Computed values

According to PET-OMAD-S (machine-learned potential), In2Ga2PAs3 (P3m1, No. 156) (+1.2% uniaxial strain along [0001]) has a volume per atom of 25 A^3/atom.

According to DFT-r2SCAN, InGa5Sb6 (R3) (+2% biaxial strain in the (0001) plane) has a volume per atom of 31 A^3/atom.

According to rVV10, W2Mo2Te5Se3 (Pm) has a volume per atom of 25 A^3/atom.

According to r2SCAN+rVV10, AgSn2Bi3 (Cc) has a volume per atom of 37 A^3/atom.